{"formula": "La2Au3Ga6", "sg": "#189", "xc": "DFT-r2SCAN", "unscreened plasma energy of free electrons [eV]": 3.28, "least unscreened plasma energy over polarisations [eV]": 2.87, "lowest plasmon [eV]": 12.70, "sunlight absorbed by an opaque piece [%]": 42, "daylight through a 10 nm film [%]": 23, "width of hyperbolic range [eV]": 0.00}
{"formula": "YNi2Zn4", "sg": "P42/mnm", "xc": "DFT-r2SCAN", "unscreened plasma energy of free electrons [eV]": 4.87, "least unscreened plasma energy over polarisations [eV]": 4.39, "lowest plasmon [eV]": 13.13, "plasmonic quality −ε1/ε2 at 633 nm": 0.41, "sunlight absorbed by an opaque piece [%]": 35, "daylight through a 10 nm film [%]": 27}
{"formula": "Nb4SnGeB2", "sg": "#187", "xc": "DFT-r2SCAN", "unscreened plasma energy of free electrons [eV]": 3.76, "least unscreened plasma energy over polarisations [eV]": 3.55, "lowest plasmon [eV]": 19.57, "sunlight absorbed by an opaque piece [%]": 48, "daylight through a 10 nm film [%]": 26, "width of hyperbolic range [eV]": 0.00}
{"formula": "LuMg3Rh4", "sg": "R-3m", "xc": "DFT-r2SCAN", "unscreened plasma energy of free electrons [eV]": 5.64, "least unscreened plasma energy over polarisations [eV]": 5.37, "lowest plasmon [eV]": 13.74, "plasmonic quality −ε1/ε2 at 633 nm": 0.44, "sunlight absorbed by an opaque piece [%]": 37, "daylight through a 10 nm film [%]": 32}
{"formula": "Zr6CuSn2", "sg": "#189", "xc": "DFT-r2SCAN", "unscreened plasma energy of free electrons [eV]": 3.07, "least unscreened plasma energy over polarisations [eV]": 1.84, "lowest plasmon [eV]": 16.07, "sunlight absorbed by an opaque piece [%]": 46, "daylight through a 10 nm film [%]": 27, "width of hyperbolic range [eV]": 0.00}
{"formula": "BaZn3F9", "sg": "P6/mmm", "xc": "DFT-r2SCAN", "unscreened plasma energy of free electrons [eV]": 1.86, "least unscreened plasma energy over polarisations [eV]": 1.38, "lowest plasmon [eV]": 1.82, "width of clear window above plasmon [eV]": 5.71, "sunlight absorbed by an opaque piece [%]": 73, "daylight through a 10 nm film [%]": 97}
{"formula": "LaHf2Ir2", "sg": "#139", "xc": "DFT-r2SCAN", "unscreened plasma energy of free electrons [eV]": 3.67, "least unscreened plasma energy over polarisations [eV]": 3.12, "lowest plasmon [eV]": 13.00, "plasmonic quality −ε1/ε2 at 633 nm": 0.01, "sunlight absorbed by an opaque piece [%]": 46, "daylight through a 10 nm film [%]": 28}
{"formula": "Mg9Cu2Al3Si7", "sg": "#174", "xc": "DFT-r2SCAN", "unscreened plasma energy of free electrons [eV]": 3.10, "least unscreened plasma energy over polarisations [eV]": 1.37, "lowest plasmon [eV]": 15.11, "sunlight absorbed by an opaque piece [%]": 46, "daylight through a 10 nm film [%]": 15, "width of hyperbolic range [eV]": 0.45}